The point defect V_Au in MgAgAs-type SnAuSc (in the growth that favours it most) was studied in r²SCAN with HSE06 band edges, where its defect formation energy with E_F halfway between the VBM and CBM equals 0.84 eV. Within DFT (r2SCAN), S on P's site next to S on P's site in zinc-blende InP (F-43m) is found to have an E_b (> 0 is attractive) for (S_P-S_P)^+2 from S_P^+1 + S_P^+1 of -0.28 eV.